Simulation summary

crystal	case	functional	remark	forward activation energy [eV]	reverse barrier [eV]	energy of reaction (final minus initial state) [eV]
near-interface dangling-bond defect on a Si atom bonded to three O atoms, in SiO₂ on (001) silicon (model 2)	2.6 Å into the amorphous SiO2 from interface 1, total charge 0, reaction: Si-H + HCl → Si-Cl + H2	HISS	one path at one site in one model; not checked against measurements	2.06	2.50	-0.44